First-principles data

crystal & case & method & q$_{Hirshfeld}$(Al) [e] \\
\hline
gaseous AlMe2(PH3)⁻ & singlet, in loosely held pieces, anion of: dimethyl(phosphine)aluminium & ωB97X-D3(BJ) & -0.09 \\